Formula & Symmetry & System & Method & Remark & Result \\
\hline
decomposition of surface-bound SiH2F to surface-bound SiHF and hydrogen adatom on Mo(111) & - & - & harmonic transition-state theory on optB88-vdW//rev-vdW-DF2 & the same calculation in rev-vdW-DF2 missed its lab check on barriers & log10 of the forward rate constant in s⁻¹ (200 °C) 10.2; log10 of the forward rate constant in s⁻¹ (300 °C) 10.7; log10 of the forward rate constant in s⁻¹ (400 °C) 11.1; log10 of the backward rate constant in s⁻¹ (300 °C, per site at unit coverages) 8.7 \\
the aqueous cleavage of the Sc-O bond of Sc(OH)2(H2O)-OSc(OH)2(H2O) (a cluster model of Sc2O3) by water & - & 3 further explicit waters, in pure water, hydrolysis & ωB97M-V/SMD//B3LYP-D4 & this method missed its lab check; the metal has fewer neighbors than in many solids, so may react far more easily than its film; the metal may hold too few waters; ωB97M-V's barriers on metals are below measured ones; forms with a further bridge, which can be much lower, were left out & gas-phase electronic part of the Gibbs energy barrier at 25 °C 36.5 kJ/mol; continuum solvation part of the Gibbs energy barrier at 25 °C 10.4 kJ/mol; zero-point part of the Gibbs energy barrier at 25 °C -2.8 kJ/mol; thermal enthalpy part of the Gibbs energy barrier at 25 °C -2.7 kJ/mol; entropic (-TΔS) part of the Gibbs energy barrier at 25 °C 4.4 kJ/mol \\
otherwise clean Si(001)-2×1, with its top three layers of Ge & - & reaction H* + H* → H2(g) (recombinative desorption) at the two atoms of one dimer (Ge-H and Ge-H), slab model with a 2.36 nm² lateral cell & HSE06-D3(BJ)//r2SCAN+rVV10 & not checked against measurements; other bonds change too; the surface rearranged as it relaxed & reaction energy (to the separated products) 1.17 eV; reaction energy (to the adsorbed products, before desorption) 1.06 eV; desorption energy of the gaseous product 0.11 eV \\
O2 on Se's site in free-standing monolayer PdSe2 (pentagonal) & - & - & r2SCAN+rVV10 with spin–orbit coupling & the same atoms are lower as another defect; such values missed their lab check & transition level above valence band (+1/0) -0.60 eV; transition level below conduction band (+1/0) 2.21 eV; transition level relative to the vacuum level (+1/0) -6.21 eV \\
gas-phase reaction Zr(MeCp)2Me(OMe) → Zr(MeCp)Me(OMe) + MeCp & - & - & a collision-limit estimate on PBE0-D3(BJ) & not checked against measurements & log10 of an upper bound on the high-pressure rate constant in s⁻¹ (200 °C) -18.8; log10 of an upper bound on the high-pressure rate constant in s⁻¹ (300 °C) -11.8; log10 of an upper bound on the high-pressure rate constant in s⁻¹ (400 °C) -6.8 \\
an isolated pair of neutral N and La atoms & - & lowest electronic state found, relative to the separate atoms & scalar-relativistic CCSD(T) & not checked against measurements & interaction energy (0.2 Å apart) 7229.9 eV; interaction energy (0.25 Å apart) 4445.7 eV; interaction energy (0.3 Å apart) 2930.6 eV; interaction energy (0.35 Å apart) 2040.1 eV; interaction energy (0.4 Å apart) 1461.2 eV; interaction energy (0.45 Å apart) 1060.5 eV \\
GaAl7N8 & Cm & Be on Al's site, an ordered alloy, on the 4b site with 4 N neighbours at a mean 1.89 Å & DD-RSH-CAM & this method missed its lab check & transition level above valence band (0/-1) 1.66 eV; transition level below conduction band (0/-1) 4.32 eV \\
ZrN & Fm-3m & free-standing 1.15 nm thick (100) film, 5 atomic layers, 300 K, current along [011] & PBEsol on rescaled r2SCAN geometries & not checked against measurements & ballistic conductance per width (Fermi level shifted by -0.2 eV) 14.7 G₀/nm; ballistic conductance per width (Fermi level shifted by -0.1 eV) 15.2 G₀/nm; ballistic conductance per width (Fermi level shifted by +0.1 eV) 15.6 G₀/nm; ballistic conductance per width (Fermi level shifted by +0.2 eV) 15.6 G₀/nm \\
Zr-O bond breaking by HF2⁻(aq) in ZrO2 modeled as a Zr(OH)3-OZr(OH)3 cluster & - & with 3 extra explicit water molecules and 1 M etchant, route where the new group first attaches to the metal & ωB97M-V/SMD//B3LYP-D4 & this method missed its lab check; includes the metal's uptake of water; the metal may hold too few waters; forms with a further bridge, which can be much lower, were left out & Gibbs energy of the third intermediate relative to the separated reactants (with the bond whole and a new group other than water on the metal, 25 °C) -123.7 kJ/mol; Gibbs energy of the fourth transition state relative to the separated reactants (2 H transfers, 25 °C) -79.1 kJ/mol; Gibbs energy of the fourth intermediate relative to the separated reactants (with the bond whole and a new group other than water on the metal, 25 °C) -89.0 kJ/mol; Gibbs energy of the fifth transition state relative to the separated reactants (Zr-O breaks, 25 °C) -72.2 kJ/mol; Gibbs energy of the product complex relative to the separated reactants (25 °C) -104.8 kJ/mol \\
corundum (alumina) & - & interstitial Mn & G₀W₀@r2SCAN + r2SCAN relaxation energies & a lower state may be missing; less sure for a partly filled d or f shell; the host's gap may be too narrow; a doubtful quasiparticle; not converged with the cell's size; not checked against measurements & transition level above valence band (+2/+1) 5.66 eV \\
isolated neutral Y–Nb atom pair & - & zero of energy at infinitely separated atoms, lowest electronic state obtained & scalar-relativistic ωB97M-V & not checked against measurements & interaction energy (0.3 Å apart) 9821.1 eV; interaction energy (0.4 Å apart) 4667.3 eV; interaction energy (0.45 Å apart) 3343.0 eV; interaction energy (0.5 Å apart) 2384.8 eV; interaction energy (0.6 Å apart) 1312.3 eV; interaction energy (0.7 Å apart) 787.4 eV \\
a-SiO2 slab with 4.1 surface OH per nm² & - & inhibitor layer of ethanol (bound by EtOH + OH* → C2H5O* + H2O), supercell area 1.45 nm², surface density 0.7 molecules per nm² & r2SCAN+rVV10 & one patch of a glass that a learned potential made; the slab has a lower form; this layer may not form & mean length of the O-Si bonds to the surface 1.62 Å; mean Bader charge of a molecule's largest adsorbed fragment -0.80 e; change in the cell's dipole moment from the uninhibited surface (positive if its positive end points outward) 0.03 e Å \\
gas-phase dissociative electron attachment e⁻ + Si(iPr)3 → Si(iPr)2⁻ + iPr & - & - & PBE0-D3(BJ)//ωB97X-D3(BJ) & not checked against measurements & thermochemical threshold energy at 0 K 1.62 eV \\
the reaction AlH(CH3)2Cl* + RuCl3* → Al(CH3)2Cl* + RuHCl3* on Al-terminated RuAl(100) & - & - & harmonic transition-state theory on rev-vdW-DF2 & this method missed its lab check on barriers; a bond is so stretched that an adsorbate may be little more than its pieces; the barrier may be far too high, as the path may not begin at the reactant's lowest pose & log10 of the forward rate constant in s⁻¹ (200 °C, per site at unit coverages) 3.1; log10 of the forward rate constant in s⁻¹ (300 °C, per site at unit coverages) 4.5; log10 of the forward rate constant in s⁻¹ (400 °C, per site at unit coverages) 5.6 \\
gas-phase dissociation BF3(NHMe2) → BF3 + HNMe2 & - & - & r2SCAN-D4//ωB97X-D3(BJ) & not checked against measurements & bond dissociation energy at 0 K 1.21 eV \\
decomposition of surface-bound Al(CH3)3Cl to surface-bound Al(CH3)3 and chlorine adatom on Rh(211) & - & - & optB88-vdW//rev-vdW-DF2 & the same calculation in rev-vdW-DF2 missed its lab check; a pose with a barely broken bond is lower; the saddle is mainly another motion than the bond's breaking; further bonds break past the saddle & activation barrier from the adsorbed reactant 0.18 eV \\
a free-standing (100) film of 6 cation layers cut from antipolar orthorhombic (Pbca) HfO2 & - & indexed on a 10.0 × 5.2 × 5.0 Å cell, at +1.5% biaxial strain, bare & r2SCAN+rVV10 & not checked against measurements; it may have no barrier to the lower form; only metastable & spacing between cation layers 1 and 2 (counted from the surface, mean of both faces) 2.204 Å; spacing between cation layers 2 and 3 (counted from the surface, mean of both faces) 2.671 Å; spacing between cation layers 3 and 4 (counted from the surface, mean of both faces) 2.254 Å \\
CH3CH2CH3 on the Si-terminated (111) surface of CoSi2 & - & - & detailed balance with unit sticking on r2SCAN+rVV10//rev-vdW-DF2 & the same calculation in rev-vdW-DF2 missed its lab check on binding energies & log10 of the desorption rate constant in s⁻¹ (200 °C) 12.4; log10 of the desorption rate constant in s⁻¹ (300 °C) 12.8; log10 of the desorption rate constant in s⁻¹ (400 °C) 13.0 \\
clean Co(0001) surface & - & surface Co atom (bonded to 9 Co, and to C and W of the adsorbate; level with the adsorbate-free surface's top heavy atom; one of 2 alike) beside reacted W(CO)6 (split into C5O5W (on Co) and CO (on Co)), areal coverage of 1.19 per square nanometer & PBEsol ΔSCF on r2SCAN+rVV10 geometries & its lab check passed, but had no case like this; other products may be lower; about the mean of a spin-split line & core-level Co 2p3/2 binding-energy shift (relative to the substrate's own line) 0.01 eV \\
the reaction Ti(cyclo[CCHCHCHCH])* → Ti* + cyclo[CCHCHCHCH]* on Si-terminated C54-TiSi2(111) precovered with 2.2 Ti(Cp) per nm² & - & 1.82 nm² cell & harmonic transition-state theory on r2SCAN+rVV10//rev-vdW-DF2 & the same calculation in rev-vdW-DF2 missed its lab check on clean surfaces' barriers; only an estimate, as no saddle converged & log10 of the forward rate constant in s⁻¹ (200 °C) -6.7; log10 of the forward rate constant in s⁻¹ (300 °C) -3.2; log10 of the forward rate constant in s⁻¹ (400 °C) -0.7 \\
reaction Ni(dmap)2* → Ni(CH3N(CH3)CHCH(CH3)O)(dmap)* + H* on Ni/Si-terminated NiSi(111) & - & dmap: 1-dimethylamino-2-propoxide & RPBE//rev-vdW-DF2 & the surface itself rearranges; DFT didn't follow the whole path & activation barrier from the adsorbed reactant 2.04 eV; energy of the transition state relative to the gas-phase reactant 1.64 eV \\
single Cu adatom on 2 ML pseudomorphic Zn/Cu(111) & - & - & r2SCAN+rVV10 & not checked against measurements; the adatom is metastable, as it's lower once it enters or rearranges the surface; the added element's arrangement is assumed & hopping diffusion barrier in the easiest direction 0.037 eV \\
isolated neutral Be–Hg atom pair & - & for the lowest state found, signed by the polarity of the mercury end & scalar-relativistic r2SCAN & - & dipole moment (0.45 Å apart) -1.00 D; dipole moment (0.5 Å apart) -0.98 D; dipole moment (0.6 Å apart) -1.35 D; dipole moment (0.7 Å apart) -2.50 D; dipole moment (0.8 Å apart) -1.17 D; dipole moment (0.9 Å apart) -0.30 D \\
gas-phase dissociative ionization e⁻ + Rh(acac)(cod) → Rh(acac)⁺ + cod + 2 e⁻ & - & acac: acetylacetonato, cod: 1,5-cyclooctadiene & B2GP-PLYP-D3(BJ)//ωB97X-D3(BJ) & not checked against measurements & thermochemical threshold energy at 0 K 11.19 eV \\
H-terminated Si(100)-(2×1) (one H per dimer atom) & - & band of the rock of CH3 bonded to N (mixed with the rock of CH3 bonded to C; the lower in wavenumber of 2 such; 2 modes per cell) at the reacting site after the step Si-H* + Hf(NEtMe)4 → Si-NEtMe* + HfH(NEtMe)3, computational cell 1.2 nm² in area & rev-vdW-DF2 & not checked against measurements; the product may have lower forms & infrared intensity (per cell, field normal to the surface) 2.1 km/mol \\
Gd-doped monoclinic HfO2 (P21/c) with Gd on 6.25% of cation sites and charge-compensating vacancies on 1.56% of O sites & - & 0 GPa, Hf30Gd2O63 quasirandom supercell, single configuration & r2SCAN+rVV10 & - & density 9.941 g/cm³; effective polar phonon frequency 341 cm-1 \\
gaseous OsOCl2⁻ & - & doublet, anion of: dichlorooxoosmium & ωB97X-D3(BJ) & - & Os-O distance 1.682 Å; Os-Cl distance (center to ligand) 2.274 Å; Cl-Os-Cl angle 125 degrees; smallest Cl-Os-O angle 117 degrees; largest Cl-Os-O angle 118 degrees \\
amorphous In-Zn oxide (In:Zn = 1:3) & - & In atom (bonded to 6 O at 2.18 to 2.31 Å), defect-free, quenched sample 1 & LAK on r2SCAN geometries & such values missed their lab check, which had only other elements; a learned potential made the glass & quadrupole coupling C_Q of ¹¹⁵In 130 MHz \\
the gas-phase silylation SnCl4 + Si2H6 → Sn(SiH3)Cl3 + SiH3Cl & - & - & PBE0-D3(BJ)//ωB97X-D3(BJ) & not checked against measurements & activation enthalpy at 298 K (from separated reactants, singlet path) 150.3 kJ/mol \\
amorphous Si3N4 with 4.3 NH2 and 4.3 NH per nm² & - & reaction [C11H19O2]* + RuO4 → [C11H19O2]O2RuO2* at a full inhibitor layer of 2,2,6,6-tetramethyl-3,5-heptanedione (enol) (bound by Hthd + NH2* → C11H19O2* + NH3; 1.7 per nm²), less one molecule per cell,, 1.16 nm² cell, gas at 10 Pa & transition-state theory on rev-vdW-DF2//r2SCAN+rVV10 & not checked against measurements; its edge-sharing tetrahedra may be unusually reactive; one patch of a glass that a learned potential made; the reference layer relaxed to a lower form; the slab has a lower form; with estimated vibrations & Arrhenius activation energy of the reaction from the adsorbed state (250 °C) 0.43 eV; log10 of the rate constant of the reaction from the adsorbed state in s⁻¹ (250 °C) 7.9; log10 of the reverse rate constant in s⁻¹ (250 °C) 3.8; log10 of the forward rate per site in s⁻¹, ignoring the reverse reaction (250 °C) 2.1 \\
a-InGaZnO4 & - & O atom (neighbours Ga at 1.81 Å (which has 4 O), Zn at 1.96 Å (4 O), Zn at 1.96 Å (4 O); 2.81 Å from the defect) at an O vacancy (charge 0; the missing O was bonded to 1 In, 1 Ga and 2 Zn; nearest metals In at 1.7 Å, Ga at 1.7 Å, Zn at 2.4 Å, Zn at 2.8 Å and In at 3.6 Å) & HSE06 on r2SCAN geometries & such values missed their lab check; a learned potential made the glass & quadrupole coupling C_Q of ¹⁷O 5.13 MHz; field-gradient asymmetry η 0.76 \\
SnMo6Se8 & R-3 & geometry optimized at the r²SCAN level & LAK & - & mean Fermi velocity 1.88 ×10⁵ m/s \\